Computed values

r2SCAN+rVV10 gives the reaction Hf(NMe2)4 → HfC8H24N4(H)* (in which the surface's O-H bond parts, with what it took from the surface in brackets; Hf(NMe2)4 = tetrakis(dimethylamido)hafnium) at a full inhibitor layer of butyl(dimethylamino)dimethylsilane (bound by SiMe2(nBu)(NMe2) + H* → SiC6H15* + C2H7N; 2.5 per nm²) on amorphous HfO₂ with 6.7 OH/nm² (slab cell with a surface area of 1.19 nm²) (remark: not checked against measurements; a product has no bond to the surface, and might desorb; one patch of a glass that a learned potential made) a reaction energy (from the separated reactants to the adsorbed products) of -0.07 eV. r2SCAN+rVV10 gives the reaction Ru(tmm)(CO)3 → C7H5O3Ru* + H* (by C-H scission; Ru(tmm)(CO)3 = tricarbonyl(trimethylenemethane)ruthenium) at a full inhibitor layer of (dimethylamino)dimethyl(octyl)silane (bound by SiMe2(nOct)(NMe2) → SiC12H28N* + ½ H2; 1.9 per nm²) on bare Ru(0001) (1.57 nm² cell) (remark: not checked against measurements; no path to this product was searched) a reaction energy (from the separated reactants to the adsorbed products) of -1.09 eV. optB88-vdW//r2SCAN+rVV10 predicts that the reaction C6H13S* + H2 → HexSH + H* at a full inhibitor layer of hexanethiol (bound by HexSH → C6H13S* + ½ H2; 5.6 per nm²) on clean TiN (100) facet (slab cell with a surface area of 1.78 nm²) (remark: r2SCAN+rVV10 missed its lab check on layers' densities and losses) has a reaction energy (from the separated reactants to the adsorbed products) of 1.12 eV, a reaction energy (from the separated reactants to the separated products) of 2.55 eV and a desorption energy of the gaseous product of 1.43 eV. HSE06-D3(BJ)//r2SCAN+rVV10 predicts that the reaction Mo(CO)3(cht·H)* + H2 → MoH(CO)3* + cht·H2 on methylated amorphous SiO2 (a model of SiOCH), with 2.8 Si-CH3 and 1.4 OH per nm², carrying the product of O-H* + Mo(cht)(CO)3 → O-Mo(CO)3(cht·H)* (slab cell with a surface area of 1.45 nm²) (remark: not checked against measurements; one patch of a glass that a learned potential made; the precursor's own reaction is doubtful; the slab may have a lower form) has a reaction energy (from the separated reactants to the adsorbed products) of -0.50 eV, a reaction energy (from the separated reactants to the separated products) of 0.56 eV, a reaction energy (from the separated reactants to the separated products, with the surface annealed) of 0.33 eV and a desorption energy of the gaseous product of 1.06 eV.